With r2SCAN shifted to the HSE06 gap, we obtain for monoclinic ZnGeO3 (zinc metagermanate) (#15) a long-wavelength refractive index of 1.85, an optical dielectric constant of 3.43, a refractive index at a wavelength of 589 nm of 1.88, a long-wavelength Δn of 0.031, a double refraction for 589 nm light of 0.031 and an Abbe value of 41. With r2SCAN shifted to the HSE06 gap, we obtain for Ba3Y2MoO9 (Immm) a long-wavelength refractive index of 2.10, an optical dielectric constant of 4.41, a refractive index at a wavelength of 589 nm of 2.18, a long-wavelength Δn of 0.001, a double refraction for 589 nm light of 0.004 and an Abbe value of 18. With r2SCAN+rVV10 shifted to the HSE06 gap, we obtain for CsGeIBr2 (P4/mmm) a long-wavelength refractive index of 2.81, an optical dielectric constant of 7.92, a refractive index at a wavelength of 589 nm of 3.10, a long-wavelength Δn of 0.555, a double refraction for 589 nm light of 0.444 and a direct-transition absorption onset at α = 1 × 10⁴ cm⁻¹ of 0.81 eV. With r2SCAN+rVV10 shifted to the HSE06 gap, we obtain for triclinic C14H10Cl2N2O (#2) a long-wavelength refractive index of 1.78, an optical dielectric constant of 3.18, a refractive index at a wavelength of 589 nm of 1.83, a long-wavelength Δn of 0.136, a double refraction for 589 nm light of 0.151 and an Abbe value of 20. With r2SCAN+rVV10 shifted to the HSE06 gap, we obtain for orthorhombic Al5Sb3Po3 (#25) a long-wavelength refractive index of 3.14, an optical dielectric constant of 9.83, a refractive index at a wavelength of 589 nm of 3.65, a long-wavelength Δn of 0.015, a double refraction for 589 nm light of 0.300 and a direct-transition absorption onset at α = 1 × 10⁴ cm⁻¹ of 1.30 eV. With r2SCAN+U+rVV10 shifted to the HSE06 gap, we obtain for monoclinic rubidium silver iron chloride RbAgFe2Cl8 (#12) a long-wavelength refractive index of 1.84, an optical dielectric constant of 3.37, a refractive index at a wavelength of 589 nm of 1.96, a long-wavelength Δn of 0.037, a double refraction for 589 nm light of 0.093 and a direct-transition absorption onset at α = 1 × 10⁴ cm⁻¹ of 2.70 eV. With r2SCAN shifted to the HSE06 gap, we obtain for triclinic bismuth scandium titanium oxide Bi7ScTi6O24 (#1) a long-wavelength refractive index of 2.35, an optical dielectric constant of 5.51, a refractive index at a wavelength of 589 nm of 2.43, a long-wavelength Δn of 0.047, a double refraction for 589 nm light of 0.055 and an Abbe value of 23. With r2SCAN+rVV10 shifted to the HSE06 gap, we obtain for triclinic C22H34N2Ni2O20 (#2) a long-wavelength refractive index of 1.66, an optical dielectric constant of 2.77, a refractive index at a wavelength of 589 nm of 1.69, a long-wavelength Δn of 0.253, a double refraction for 589 nm light of 0.277 and an Abbe value of 35. Calculations on orthorhombic Mn3V2O8 (manganese orthovanadate) (#64) with r2SCAN+U shifted to the HSE06 gap yield a long-wavelength refractive index of 2.23, an optical dielectric constant of 4.98, a refractive index at a wavelength of 589 nm of 2.36, a long-wavelength Δn of 0.018, a double refraction for 589 nm light of 0.002 and an Abbe value of 11. Calculations on tetragonal Li2SnF6 (lithium hexafluorostannate) (#136) with r2SCAN shifted to the HSE06 gap yield a long-wavelength refractive index of 1.44, an optical dielectric constant of 2.07, a refractive index at a wavelength of 589 nm of 1.45, a long-wavelength Δn of 0.022, a double refraction for 589 nm light of 0.023 and an Abbe value of 93. With r2SCAN+U shifted to the HSE06 gap, we obtain for orthorhombic barium yttrium iron oxide Ba4Y2Fe2O11 (#26) a long-wavelength refractive index of 2.13, an optical dielectric constant of 4.52, a refractive index at a wavelength of 589 nm of 2.33, a long-wavelength Δn of 0.108, a double refraction for 589 nm light of 0.150 and a direct-transition absorption onset at α = 1 × 10⁴ cm⁻¹ of 2.23 eV. With r2SCAN+rVV10 shifted to the HSE06 gap, we obtain for monoclinic sodium dysprosium bismuth telluride Na3Dy2BiTe6 (#12) a long-wavelength refractive index of 2.86, an optical dielectric constant of 8.17, a refractive index at a wavelength of 589 nm of 3.28, a long-wavelength Δn of 0.204, a double refraction for 589 nm light of 0.349 and a direct-transition absorption onset at α = 1 × 10⁴ cm⁻¹ of 2.80 eV. Calculations on triclinic C25H27N3O4 (#1) with r2SCAN+rVV10 shifted to the HSE06 gap yield a long-wavelength refractive index of 1.73, an optical dielectric constant of 2.98, a refractive index at a wavelength of 589 nm of 1.77, a long-wavelength Δn of 0.197, a double refraction for 589 nm light of 0.224 and an Abbe value of 20. With r2SCAN+rVV10 shifted to the HSE06 gap, we obtain for monoclinic C3H12BiCl3N6S3 (#9) a long-wavelength refractive index of 1.93, an optical dielectric constant of 3.74, a refractive index at a wavelength of 589 nm of 2.01, a long-wavelength Δn of 0.069, a double refraction for 589 nm light of 0.081 and an Abbe value of 17. Calculations on triclinic Cd(C2H6OS)2(SCN)2 (#2) with r2SCAN+rVV10 shifted to the HSE06 gap yield a long-wavelength refractive index of 1.76, an optical dielectric constant of 3.10, a refractive index at a wavelength of 589 nm of 1.79, a long-wavelength Δn of 0.305, a double refraction for 589 nm light of 0.337 and an Abbe value of 32. With r2SCAN+U shifted to the HSE06 gap, we obtain for rhombohedral Co3B7O13Cl (#161) a long-wavelength refractive index of 1.74, an optical dielectric constant of 3.03, a refractive index at a wavelength of 589 nm of 1.76, a long-wavelength Δn of 0.020, a double refraction for 589 nm light of 0.021 and an Abbe value of 60. Calculations on PaOSCl (R3m) with r2SCAN+rVV10 shifted to the HSE06 gap yield a long-wavelength refractive index of 2.48, an optical dielectric constant of 6.13, a refractive index at a wavelength of 589 nm of 2.70, a long-wavelength Δn of 0.264, a double refraction for 589 nm light of 0.353 and an Abbe value of 7.2. Calculations on tetragonal rubidium tungsten fluoride Rb3WF6 (#128) with r2SCAN+U shifted to the HSE06 gap yield a long-wavelength refractive index of 1.50, an optical dielectric constant of 2.26, a refractive index at a wavelength of 589 nm of 1.51, a long-wavelength Δn of 0.005, a double refraction for 589 nm light of 0.005 and a direct-transition absorption onset at α = 1 × 10⁴ cm⁻¹ of 5.96 eV. Calculations on cubic strontium bismuth iodide Sr3BiI3 (#221) with r2SCAN+rVV10 shifted to the HSE06 gap yield a long-wavelength refractive index of 2.28, an optical dielectric constant of 5.22, a refractive index at a wavelength of 589 nm of 2.67, a direct-transition absorption onset at α = 1 × 10⁴ cm⁻¹ of 1.86 eV, a calculated offset of the absorption onset above the band gap of 0.01 eV and a direct-transition absorption onset at α = 10 × 10⁴ cm⁻¹ of 2.38 eV. Calculations on monoclinic potassium scandium plutonium sulfide K2Sc2PuS6 (#12) with r2SCAN+rVV10 shifted to the HSE06 gap yield a long-wavelength refractive index of 2.25, an optical dielectric constant of 5.08, a refractive index at a wavelength of 589 nm of 2.49, a long-wavelength Δn of 0.285, a double refraction for 589 nm light of 0.580 and a direct-transition absorption onset at α = 1 × 10⁴ cm⁻¹ of 2.17 eV. Calculations on triclinic bismuth tungsten oxide Bi14WO24 (#1) with r2SCAN shifted to the HSE06 gap + spin-orbit coupling yield a long-wavelength refractive index of 2.31, an optical dielectric constant of 5.33, a refractive index at a wavelength of 589 nm of 2.42, a long-wavelength Δn of 0.017, a double refraction for 589 nm light of 0.019 and an Abbe value of 15. Calculations on tetragonal cesium palladium chloride Cs3PdCl7 (#127) with r2SCAN+rVV10 shifted to the HSE06 gap yield a long-wavelength refractive index of 1.96, an optical dielectric constant of 3.84, a refractive index at a wavelength of 589 nm of 2.15, a long-wavelength Δn of 0.044, a double refraction for 589 nm light of 0.087 and a direct-transition absorption onset at α = 1 × 10⁴ cm⁻¹ of 2.25 eV. With r2SCAN shifted to the HSE06 gap, we obtain for triclinic FrHPO3F (#2) a long-wavelength refractive index of 1.53, an optical dielectric constant of 2.35, a refractive index at a wavelength of 589 nm of 1.54, a long-wavelength Δn of 0.073, a double refraction for 589 nm light of 0.075 and an Abbe value of 80. With r2SCAN shifted to the HSE06 gap, we obtain for tetragonal Hg2CuBS4 (#82) a long-wavelength refractive index of 2.90, an optical dielectric constant of 8.43, a refractive index at a wavelength of 589 nm of 3.25, a long-wavelength Δn of 0.229, a double refraction for 589 nm light of 0.386 and a direct-transition absorption onset at α = 1 × 10⁴ cm⁻¹ of 1.27 eV.